DFT results

Compound; Symmetry; Case; Method; Work function [eV]
tantalum nickel phosphide TaNiP2; Pnma; (102) slab, NM calculation; r2SCAN meta-GGA; 4.87
hafnium nickel silicide Hf3Ni2Si3; Cmcm; (010) slab, NM calculation; DFT-LDA; 3.73